First-principles data

initially bare rutile SnO2(110) surface at HCl coverage of 2.3 nm⁻², reaction HCl(g) → HCl(surface, split or whole), lateral cell area of 1.29 nm² by HSE06//r2SCAN+rVV10 (remark: not checked against measurements; sensitive to the slab's thickness) => average reaction energy from zero to this coverage -2.15 eV, mean ΔE_rxn from 1.6 nm⁻² up to this coverage -2.03 eV
I-covered RuAl(110) at a coverage of 12.0 I atoms/nm², starting from the clean surface, reaction 1/2 I2(g) → I(surface), lateral cell area of 1.00 nm² by r2SCAN+rVV10 (remark: this method missed its lab check; a rebuilt layer, which a real surface needn't reach; r2SCAN+rVV10's magnetism here may be an artefact) => average reaction energy from zero to this coverage -1.35 eV, mean ΔE_rxn from 8.0 nm⁻² up to this coverage -0.29 eV
F/Si(100), coverage 8.5 F nm⁻², adsorbed on the clean p(2×2) buckled-dimer reconstruction, reaction HF(g) → F(surface) + 1/2 H2(g), lateral cell area of 1.18 nm² by HSE06//r2SCAN+rVV10 (remark: r2SCAN+rVV10 missed its lab check on metals; a rebuilt layer, which a real surface needn't reach) => average reaction energy from zero to this coverage -1.73 eV
initially bare MgO(100), after adsorbing 8.5 HCl per nm², reaction HCl(g) → HCl(surface, split or whole), 1.41 nm² cell by HSE06//r2SCAN+rVV10 (remark: not checked against measurements; a rebuilt layer, which a real surface needn't reach) => average reaction energy from zero to this coverage -1.13 eV, mean ΔE_rxn from 5.7 nm⁻² up to this coverage -1.06 eV
initially bare TiN(111), ending in Ti, after replacing 3.2 N per nm² by 3 Cl each, reaction N(surface) + 3/2 Cl2(g) → 3 Cl(surface) + 1/2 N2(g), lateral cell area of 0.93 nm² by RPBE//r2SCAN+rVV10 (remark: not checked against measurements; its electronic state is in doubt; r2SCAN+rVV10's magnetism here may be an artefact) => average reaction energy from zero to this coverage -6.37 eV
initially clean (10-10) facet of wurtzite-phase ZnO with HCl adsorbed to an areal density of 8.9 × 10¹⁴ cm⁻², reaction HCl(g) → HCl(surface, split or whole), lateral cell area of 1.34 nm² by rev-vdW-DF2//r2SCAN+rVV10 (remark: not checked against measurements; a rebuilt layer, which a real surface needn't reach) => average reaction energy from zero to this coverage -1.58 eV, mean ΔE_rxn from 6.0 nm⁻² up to this coverage -1.13 eV
S/Ni(100) with 8.3 S atoms nm⁻² adsorbed on the originally clean surface, reaction 1/2 S2(g) → S(surface), lateral cell area of 0.96 nm² by rev-vdW-DF2//r2SCAN+rVV10 (remark: r2SCAN+rVV10 missed its lab check; its electronic state is in doubt) => average reaction energy from zero to this coverage -3.14 eV, mean ΔE_rxn from 4.2 nm⁻² up to this coverage -2.73 eV
OH-covered am-SiO2 in a rearranged geometry, with 2.8 × 10¹⁴ OH/cm² replaced by F, reaction OH(surface) + 1/2 F2(g) → F(surface) + 1/2 O2(g) + 1/2 H2(g), lateral cell area of 1.45 nm² by rev-vdW-DF2//r2SCAN+rVV10 (remark: not checked against measurements; one patch of a glass that a learned potential made) => average reaction energy from zero to this coverage -0.61 eV
Cl/Al(110) with 17.8 Cl atoms nm⁻² adsorbed on the originally clean surface, reaction 1/2 Cl2(g) → Cl(surface), lateral cell area of 0.90 nm² by r2SCAN+rVV10 (remark: this method missed its lab check; a rebuilt layer, which a real surface needn't reach) => average reaction energy from zero to this coverage -2.36 eV, mean ΔE_rxn from 13.3 nm⁻² up to this coverage -2.21 eV
initially bare CoSi2(111), ending in a Si-Co-Si trilayer, after adsorbing 8.2 H per nm², reaction 1/2 H2(g) → H(surface), lateral cell area of 1.10 nm² by r2SCAN+rVV10 (remark: not checked against measurements) => average reaction energy from zero to this coverage -0.56 eV, mean ΔE_rxn from 3.6 nm⁻² up to this coverage -0.48 eV
structurally rearranged, initially clean (001) face of monoclinic HfO2 with 5.7 oxygen atoms per square nanometer each replaced by 2 Br, reaction O(surface) + Br2(g) → 2 Br(surface) + 1/2 O2(g), lateral cell area of 1.05 nm² by RPBE//r2SCAN+rVV10 (remark: not checked against measurements; a rebuilt layer, which a real surface needn't reach) => average reaction energy from zero to this coverage 0.92 eV
initially bare Cu(110), after adsorbing 5.6 I per nm², reaction 1/2 I2(g) → I(surface), 0.72 nm² cell by r2SCAN+rVV10 (remark: this method missed its lab check) => average reaction energy from zero to this coverage -2.27 eV, mean ΔE_rxn from 2.8 nm⁻² up to this coverage -2.23 eV
AlN(10-10) (initially clean) + 3.2 HF(ads) per nm², reaction HF(g) → HF(surface, split or whole), lateral cell area of 0.93 nm² by (RPA+rSE)@PBEsol//r2SCAN+rVV10 (remark: not checked against measurements) => average reaction energy from zero to this coverage -3.63 eV
Br/Mo(110) with 10.7 Br atoms nm⁻² adsorbed on the originally clean surface, reaction 1/2 Br2(g) → Br(surface), lateral cell area of 0.84 nm² by RPBE//r2SCAN+rVV10 (remark: r2SCAN+rVV10 missed its lab check) => average reaction energy from zero to this coverage -1.38 eV, mean ΔE_rxn from 7.2 nm⁻² up to this coverage 0.01 eV
Si0.5Ge0.5(100)-(2×1), with one Cl on each dimer atom, after adsorbing 0.8 O per nm², reaction O(g) → O(surface), 1.23 nm² cell by r2SCAN+rVV10 (remark: this method missed its lab check on metals; a rebuilt layer, which a real surface needn't reach; one random arrangement of the alloy) => average reaction energy from zero to this coverage -6.54 eV
F/Ge(100), coverage 1.6 F nm⁻², adsorbed on the clean p(2×2) buckled-dimer reconstruction, reaction 1/2 F2(g) → F(surface), lateral cell area of 1.28 nm² by r2SCAN+rVV10 (remark: this method missed its lab check on metals) => average reaction energy from zero to this coverage -3.81 eV